r2SCAN meta-GGA predicts that a neutral N interstitial in Zr4AlAs [P4/mcc] (24-atom cell, from the pure elements) has a defect formation energy of -1.9 eV.
rev-vdW-DF2 predicts that a neutral As-on-In antisite defect (As_In) (next to 3 As and 1 P) in InAl2PAs2 [P3m1] (48-atom supercell, elemental reference states) (remark: doubtful: it includes the strain energy of another functional's geometry) has a defect formation energy of 1.2 eV.
PET-MAD-S 1.6 (machine-learned potential) predicts that a neutral Nb interstitial (Nb_i) in NbW3S3Se5 [Pm] (24-atom supercell, elemental reference states) (remark: doubtful: it includes the strain energy of another functional's geometry) has a defect formation energy of 0.6 eV.
DFT (PBEsol) gives a neutral missing Rh atom (V_Rh) in TiRh2Al8 [Immm] (33-atom supercell, elemental reference states) a defect formation energy of 3.5 eV.
DFT (PBEsol) gives a neutral missing Ir atom (V_Ir) in Nb7Ir6 [R-3m] (52-site supercell, μ_Ir at the Ir-rich limit) a defect formation energy of 2.9 eV.
r2SCAN+D3(BJ) predicts that a neutral Hf vacancy (site 1 of 2) in Hf3Ti2Se10 [P-3m1] (45-atom cell, from the pure elements) has a defect formation energy of 8.1 eV.
PET-OMat-S (machine-learned potential) gives a neutral C vacancy (site 2 of 3) in CrHfCN [P3m1] (48-atom cell, from the pure elements) a defect formation energy of 1.2 eV.
DFT-LDA gives a neutral Ga-on-Ni antisite (site 2 of 3) in La2Ni4InGa3 [P-4m2] (30-atom cell, from the pure elements) (remark: doubtful: it includes the strain energy of another functional's geometry) a defect formation energy of -0.2 eV.
HSE06 hybrid DFT predicts that neutral interstitial N (N_i) in Au6Si [P4/mmm] (28-site supercell, μ_Si at the Si-rich limit) (remark: doubtful: it includes the strain energy of another functional's geometry) has a defect formation energy of 2.6 eV.
r2SCAN meta-GGA predicts that a neutral missing Pt atom (V_Pt) (site 1 of 5) in WRhPt14 [P4/mmm] (32-atom supercell, elemental reference states) has a defect formation energy of 0.9 eV.
PET-OMat-S (machine-learned potential) predicts that a neutral Mg vacancy (6-fold site) in BaMg2 [P63/mmc] (36-atom cell, Ba-rich) has a defect formation energy of 0.5 eV.
DFT-LDA gives a neutral missing Nb atom (V_Nb) in Ba2TiNbO6 [Fm-3m] (40-atom supercell, elemental reference states) (remark: doubtful: it includes the strain energy of another functional's geometry) a defect formation energy of 7.4 eV.